diffusion of the interstitial N along the coincidence interface of RuAl(110) with Ti(0001) (10:18 surface cells in registry, relative rotation 5.3°, titanium strained by -2.2% and -4.2%) was studied in RPBE (remark: the same calculation in r2SCAN missed its lab check; an idealized interface; the defect probably lies lower away from the interface), where its activation energy for migration along [001] equals 0.82 eV, its activation energy for migration along [1-10] equals 0.82 eV, its lowest activation energy for migration along the boundary minus that in the bulk equals -0.82 eV and its migration barrier in the easiest direction minus the bulk's, plus the segregation energy equals -3.13 eV.
Within r2SCAN on PBEsol geometries, Bi_Cu at the 60° 1/2⟨110⟩ dislocation in Cu (Fm-3m, #225) (b = 1/2⟨110⟩, line direction ⟨110⟩, slip plane (111), defect spacing of 7.6 Å along the line) (remark: this method missed its lab check) is found to have a defect–dislocation binding energy, positive for attraction of 0.73 eV.
Within DD-RSH-CAM, Cu on Hf's site in 1T-HfS2 (P-3m1) (remark: less sure for a partly filled d or f shell; a charge may not be stable; this method missed its lab check) is found to have an acceptor ionization energy (−/0) of 0.24 eV and an Ec − ε(−/0) of 1.83 eV.
An O atom (neighbours Ga at 1.86 Å (which has 4 O), In at 2.19 Å (5 O), In at 2.33 Å (5 O), In at 2.36 Å (5 O)) in low-density amorphous structure of InGaZnO4 at 5.24 grams per cubic centimetre (defect-free, melt-quenched sample 5, broadened by 1 eV, energy scale aligned to the experimental peak of ZnO) was studied in LAK with a full core hole on r2SCAN geometries (remark: not checked against measurements; a learned potential made the glass), where its X-ray absorption cross-section σ at O K-edge peak 1 of 3 equals 0.86 Mb, its O K-edge XANES peak height (absolute cross section, 2nd of 3 peaks) equals 0.86 Mb and its O K-edge NEXAFS cross section at the 3rd of 3 maxima equals 0.84 Mb.